Ti3RuPd4 (P4/mmm), (110) surface, 11.2 Å film
functional: r²SCAN
density of states within about 0.2 eV of the Fermi level: 0.668 states/eV per atom

Ag7Cu2 (R-3)
functional: vdW-DF2
density of states within about 0.2 eV of the Fermi level: 0.257 states/eV per atom

BaSr4Ca8 (C2/m), (110) surface, 5.2 Å film
functional: HSE12
density of states within about 0.2 eV of the Fermi level: 0.974 states/eV per atom

Au₂Ag intermetallic (Pnma), (100) facet, film thickness 11.6 Å
functional: vdW-DF-C09
density of states within about 0.2 eV of the Fermi level: 0.307 states/eV per atom

niobium vanadium molybdenum boride (NbVMo₂B₄) (Amm2), (010) facet, film thickness 4.7 Å
functional: HSE
density of states within about 0.2 eV of the Fermi level: 0.499 states/eV per atom

Au₃Sn₂Bi intermetallic (P2₁/m), (010) facet, film thickness 4.2 Å
functional: HSE
density of states within about 0.2 eV of the Fermi level: 0.311 states/eV per atom

nickel germanide (NiGe₄) (P4/nbm), (101) facet, film thickness 5.7 Å
functional: GGA-PBEsol
density of states within about 0.2 eV of the Fermi level: 0.415 states/eV per atom

BaPdNiZn intermetallic (R3m), (112̄0) facet, film thickness 6.5 Å
functional: N12
density of states within about 0.2 eV of the Fermi level: 0.635 states/eV per atom

Sc₄GeS₃ (100) (I4/mmm), film thickness 13.1 Å
functional: r²SCAN
density of states within about 0.2 eV of the Fermi level: 0.400 states/eV per atom

Sc₂Pd₂Ag intermetallic (P4/mbm)
functional: HSE
remark: doubtful
density of states within about 0.2 eV of the Fermi level: 0.727 states/eV per atom

CuClI (100) (P1̄), film thickness 12.1 Å
functional: r2SCAN+D4+SOC
density of states within about 0.2 eV of the Fermi level: 0.890 states/eV per atom

BaCaPt₂Ga₂ intermetallic (P3̄m1), (112̄0) facet, film thickness 8.8 Å
functional: r2SCAN+D3(BJ)
density of states within about 0.2 eV of the Fermi level: 0.489 states/eV per atom

In₂Sn₅ intermetallic (Immm), (010) facet, film thickness 11.2 Å
functional: r²SCAN
remark: doubtful
density of states within about 0.2 eV of the Fermi level: 0.458 states/eV per atom

ZrPd2Zn2 (P4/mbm)
functional: rev-vdW-DF2
remark: doubtful
density of states within about 0.2 eV of the Fermi level: 0.644 states/eV per atom

nickel zirconium germanide (Ni₂Zr₃Ge₄) (C2/m)
functional: HSE
density of states within about 0.2 eV of the Fermi level: 0.349 states/eV per atom

LaPd₈In₂ intermetallic (P1̄), (010) facet, film thickness 18.5 Å
functional: r²SCAN
density of states within about 0.2 eV of the Fermi level: 0.385 states/eV per atom

Ti₃MoNi₂ intermetallic (P4/mmm), (110) facet, film thickness 4.4 Å
functional: GGA-PBEsol
remark: doubtful
density of states within about 0.2 eV of the Fermi level: 1.145 states/eV per atom

strontium magnesium germanide (SrMgGe₃) (Cmcm), (110) facet, film thickness 8.5 Å
functional: HSE
density of states within about 0.2 eV of the Fermi level: 0.228 states/eV per atom

Zr₃CAs (Cmcm)
functional: HISS
density of states within about 0.2 eV of the Fermi level: 0.327 states/eV per atom

strontium palladium antimonide (SrPd₂Sb) (Pnma), (100) facet, film thickness 11.6 Å
functional: HISS+SOC
density of states within about 0.2 eV of the Fermi level: 0.410 states/eV per atom

zirconium niobium nickel phosphide (ZrNbNiP) (P2₁/m), (010) facet, film thickness 8.9 Å
functional: r2SCAN+rVV10
density of states within about 0.2 eV of the Fermi level: 0.903 states/eV per atom

Pt₄Cu₅ intermetallic (I4/mmm), (001) facet, film thickness 7.6 Å
functional: HSE
density of states within about 0.2 eV of the Fermi level: 0.514 states/eV per atom

W₂NbGe₂Si₄ (110) (I4mm), film thickness 9.2 Å
functional: optB86b-vdW
density of states within about 0.2 eV of the Fermi level: 0.610 states/eV per atom

Ir₂Pt intermetallic, (010)-cut slab, thickness ≈ 12 Å
functional: TM
density of states within about 0.2 eV of the Fermi level: 1.076 states/eV per atom

In₆GaSn₂ intermetallic (C2/m), (100) facet, film thickness 6.2 Å
functional: GGA-PBEsol
remark: doubtful
density of states within about 0.2 eV of the Fermi level: 0.417 states/eV per atom

AuCu3-type Ir₃U (111), film thickness 9.2 Å
functional: MVS
density of states within about 0.2 eV of the Fermi level: 1.226 states/eV per atom

barium copper selenide (BaCuSe₂), (001)-cut slab, thickness t ≈ 9 Å (ordered-cell indices)
functional: DFT-LDA
density of states within about 0.2 eV of the Fermi level: 0.406 states/eV per atom

Ba3Sr (Cmcm), (001) surface, 6.8 Å film
functional: HSE
density of states within about 0.2 eV of the Fermi level: 1.034 states/eV per atom

barium platinum silicide (BaPtSi₃) (I4mm), (100) facet, film thickness 8.8 Å
functional: r²SCAN
remark: doubtful
density of states within about 0.2 eV of the Fermi level: 0.362 states/eV per atom

Ag₄Al₇ intermetallic (C2/m), (100) facet, film thickness 9.1 Å
functional: HSE
density of states within about 0.2 eV of the Fermi level: 0.380 states/eV per atom

Ca₃RhSn₃ intermetallic (C2/m), (110) facet, film thickness 8.4 Å
functional: HSE
density of states within about 0.2 eV of the Fermi level: 0.316 states/eV per atom

niobium germanide (NbGe), (001)-cut slab, approx. thickness 10 Å, Ti instead of the outermost Nb
functional: r²SCAN
density of states within about 0.2 eV of the Fermi level: 0.574 states/eV per atom